| Crystal | Space group | System | Theory | Remark | Result |
|---|---|---|---|---|---|
| DyPdBi | F-43m | Pb substituting for Bi, 1 in 8 | HSE06 | doubtful: the cells may be in different spin or electronic states, so their differences needn't come from the stated change | mean density of states in a window of roughly ±0.4 eV centred on EF 0.424 states/eV per atom; degree of spin polarisation around EF -74.83 %; cell spin magnetic moment 40.28 Bohr magnetons; maximum local spin moment 5.043 Bohr magnetons |
| TiPt3Cu2 | No. 10 | - | PET-OMAD-S (machine-learned potential) | - | volume 13.7 Å³/atom |
| ZnAl3 | P4/mmm | (110) surface, 4.0 Å film | r2SCAN+D3(BJ)-ATM | doubtful | mean density of states in a window of roughly ±0.2 eV centred on EF 0.393 states/eV per atom |
| FeCo7Ni2 | P3m1 | - | HSE12s | doubtful: the cell isn't fully relaxed | mean density of states in a window of roughly ±0.4 eV centred on EF 0.333 states/eV per atom; degree of spin polarisation around EF -34.17 %; maximum local spin moment 3.432 Bohr magnetons |
| ZrPdNiSn | No. 216 | (110)-oriented surface, 4.5 Å thick layer | PBEsol | - | workfunction 4.20 eV |
| Ni8InSn2 | No. 71 | - | PET-OMat-S (machine-learned potential) | - | lowest zone-center optical phonon frequency (negative if imaginary) 96.49 cm⁻¹ |
| ZrVS4 | Pc | - | r2SCAN+SOC | - | mean density of states in a window of roughly ±0.4 eV centred on EF 0.218 states/eV per atom; maximum local spin moment 1.405 Bohr magnetons; largest orbital moment magnitude on any atom 0.018 Bohr magnetons |
| InGa3N2As2 | R3m | (11-20) surface, 9.1 Å film | HSE12s+SOC | - | calculated minimum direct band gap 0.502 eV |
| Zr3GeO8 | No. 121 | Ag replacing Ge, 1 of 4 replaced | r2SCAN+rVV10 | - | substitution energy 8.29 eV |
| MgZr4InC2 | No. 187 | neutral Mg-on-Zr antisite defect (site 2 of 2), 32 atoms per supercell | r2SCAN | - | average displacement of first-nearest-neighbor atoms away from the defect site 0.061 Å; maximum change in position of a host atom 0.061 Å |
| Sc2GaAlO6 | R-3 | - | GW (G0W0 from r2SCAN) | - | calculated electronic band gap 7.16 eV |
| LaPtAs | No. 109 | - | r2SCAN+SOC | - | mean density of states in a window of roughly ±0.2 eV centred on EF 0.419 states/eV per atom |